Calculated properties

At the r²SCAN on PBEsol geometries level, amorphous Ti60Si15C25 (a-Ti60Si15C25) (generated by melt quenching) (remark: some light atoms bonded to each other; a learned potential made the glass) shows an approximate fraction of the projected DOS at the Fermi energy on Ti atoms of 95 %, an approximate fraction of the projected DOS at the Fermi energy on Si atoms of 2 % and an approximate fraction of the projected DOS at the Fermi energy on C atoms of 3 %.
According to r²SCAN on PBEsol geometries, amorphous Ti36Si54O10 (melt-quenched) (remark: not fully relaxed; a learned potential made the glass) has an approximate fraction of the projected DOS at the Fermi energy on Ti atoms of 83 %, an approximate fraction of the projected DOS at the Fermi energy on Si atoms of 15 % and an approximate fraction of the projected DOS at the Fermi energy on O atoms of 2 %.
According to r²SCAN on PBEsol geometries, amorphous Ti60Si15O25 (a-Ti60Si15O25) (generated by melt quenching) (remark: a learned potential made the glass) has an approximate fraction of the projected DOS at the Fermi energy on Ti atoms of 96 %, an approximate fraction of the projected DOS at the Fermi energy on Si atoms of 2 % and an approximate fraction of the projected DOS at the Fermi energy on O atoms of 3 %.
At the r²SCAN on PBEsol geometries level, randomly placed Ag atoms on Cu sites in Cu (Fm-3m) (12.0 per 100 lattice sites) shows an approximate relative contribution of copper to the PDOS at EF of 90 % and an approximate relative contribution of silver to the PDOS at EF of 10 %.
According to r²SCAN on PBEsol geometries, aluminum atoms randomly occupying silicon lattice sites in NiSi (#62) (c = 6.2/100 per lattice site, or 12% relative to Si sites only) has an approximate relative contribution of nickel to the PDOS at EF of 82 %, an approximate relative contribution of silicon to the PDOS at EF of 17 % and an approximate relative contribution of aluminum to the PDOS at EF of 1 %.
According to r²SCAN on PBEsol geometries, amorphous Ti48Al12N40 (melt-quenched) (remark: a learned potential made the glass) has an approximate fraction of the projected DOS at the Fermi energy on Ti atoms of 91 %, an approximate fraction of the projected DOS at the Fermi energy on Al atoms of 2 % and an approximate fraction of the projected DOS at the Fermi energy on N atoms of 7 %.
According to r²SCAN on PBEsol geometries, randomly placed Cl atoms on Mo sites in Mo (Im-3m) (3.0 per 100 lattice sites) has an approximate relative contribution of molybdenum to the PDOS at EF of 99 % and an approximate relative contribution of chlorine to the PDOS at EF of 1 %.